Calculations on Zn4Pt3Rh [#139] with r2SCAN yield a G-modulus of 59 GPa and a Young's modulus of 160 GPa.
With r2SCAN, we obtain for NiWSi [#189] a G-modulus of 100 GPa and a Young's modulus of 267 GPa.
Calculations on Hf2Ge2TeSe [#129] with r2SCAN yield a G-modulus of 42 GPa and a Young's modulus of 97 GPa.
Calculations on Na2CO3 [P-1] with PBE yield a G-modulus of 15.9 GPa and a Young's modulus of 42 GPa.
Calculations on Os2USi2 [#139] with r2SCAN yield a G-modulus of 101.3 GPa and a Young's modulus of 258 GPa.
With r2SCAN, we obtain for CrV2B6 [#191] (treated as non-magnetic) a G-modulus of 238 GPa and a Young's modulus of 564 GPa.
With PBE, we obtain for LaAgOS [#129] a G-modulus of 33.7 GPa and a Young's modulus of 88 GPa.
With PBE, we obtain for tetragonal argentic oxide a G-modulus of 21 GPa and a Young's modulus of 56 GPa.
Calculations on OsSiSe [#14] with r2SCAN yield a G-modulus of 121 GPa and a Young's modulus of 292 GPa.
Calculations on NiLu2BaO5 [#71] with r2SCAN yield a G-modulus of 80 GPa and a Young's modulus of 205 GPa.
Calculations on Be14Cu3Y2 [#160] with PBE yield a G-modulus of 90 GPa and a Young's modulus of 213 GPa.
Calculations on Zr2InTlTe4 [#164] with r2SCAN yield a G-modulus of 20 GPa and a Young's modulus of 51 GPa.
Calculations on eitelite Na2MgC2O6 with r2SCAN yield a G-modulus of 41 GPa and a Young's modulus of 105 GPa.
With r2SCAN, we obtain for Th2SbTe [#225] a G-modulus of 50.6 GPa and a Young's modulus of 127 GPa.
With r2SCAN, we obtain for Ti3Cr3SiP2 [P-62m] a G-modulus of 106 GPa and a Young's modulus of 258 GPa.
Calculations on YCaNaF6 [#143] with r2SCAN yield a G-modulus of 49 GPa and a Young's modulus of 124 GPa.